DFT results

formula & symmetry & method & net moment [μB/atom] \\
\hline
K3TaO2F4 & Imm2 & r²SCAN+rVV10 & 0.0 \\
Y$_2$Sc$_5$Cl$_{10}$ & Cm, monoclinic & r2SCAN & 0.0 \\
K$_2$CoMn$_2$S$_4$ & C222, orthorhombic & r²SCAN+rVV10 & 0.0 \\
LiU$_3$O$_8$ & Amm2, orthorhombic & r2SCAN & 0.0 \\